crystal; space group; case; method; remark; result
CuZnBi; F-43m, cubic; neutral Zn antisite on the Bi site, 24-atom supercell, referenced to the pure elements; r2SCAN meta-GGA; -; defect formation enthalpy ΔH_f 0.1 eV
MnFe4Pt4Ni; P4mm; -; DFT (PBEsol); not the ground state; formation enthalpy -0.1 eV/atom
iridium trifluoride (IrF3); R-3c, rhombohedral; (11-20) facet, 4.9-Å-thick slab; DFT (PBEsol); -; conduction band minimum below the vacuum level 6.4 eV
Zr2PtGa3; P6_3/mmc, hexagonal; -; HSE06 hybrid DFT; -; near-Fermi-level density of states (DOS, window half-width ≈ 0.4 eV) 0.586 states/eV per atom